Crystal & Space group & Case & Theory & Remark & Formation energy [eV/atom] & experiment \\
\hline
hexagonal As1 Li6 N1 & P$\bar{6}$m2 & - & SCAN & doubtful: it includes the strain energy of another functional's geometry & -0.5 & - \\
6H-ZnS & P63mc & started as P63mc (form 2) & PBE & - & -0.8 & ZnS (phase not stated): formation enthalpy = -206 kJ/mol, or -1.068 eV/atom (298 K) \\